Calculated properties

compound & symmetry & system & theory & remark & substitution energy [eV] \\
\hline
alpha-lead orthovanadate & C2 & Al_Pb defect (8-fold site), substitution level 1/6 & DFT-PBEsol & - & -1.35 \\
LaYNb2O8 & C2 & Mo substituting for Nb (site 2 of 2), 1 in 4 & DFT-PBEsol & - & 3.22 \\
Zr₂O₃Se & Pmm2 & Nb_Zr defect (next to 6 O), substitution level 1/8 & DFT-PBE & - & 2.23 \\
TaPb₂ScO₆ & Pmm2 & Sn_Pb defect, substitution level 1/8 & PW91 & doubtful: it includes the strain energy of another functional's geometry & 0.22 \\
LiMgPtSn & F-43m & Zn substituting for Mg, 1 in 8 & SevenNet-l3i5 (machine-learned potential) & - & 0.54 \\
fluorite-type CoSi2 & Fm-3m & Ru substituting for Co, 1 in 8 & PET-OMat-S (machine-learned potential) & - & 0.81 \\
RbCs₃F₄ & Pm3̄m & Ba_Rb defect, substitution level 1/4 & PET-OMAD-S+D3(BJ) (machine-learned potential) & - & -1.19 \\
fcc copper & - & Zn_Cu defect, substitution level 1/27 & PET-OMAD-S (machine-learned potential) & - & -0.29 \\
SnZnLi₂S₄ & I4̄ & Ga_Sn defect, substitution level 1/4 & DFT-PBEsol & doubtful: it includes the strain energy of another functional's geometry & 0.74 \\
WZrCO & R3m & Nb_Zr defect, substitution level 1/7 & DFT-r2SCAN & doubtful: it includes the strain energy of another functional's geometry & 1.04 \\
sodium molybdate & I4₁/amd & Li_Na defect, substitution level 1/8 & DFT-r2SCAN & - & -0.05 \\
In₂PSb & R3m & Pb_In defect (next to 3 P and 1 Sb), substitution level 1/14 & MACE-MPA-0 (machine-learned potential) & - & 0.62 \\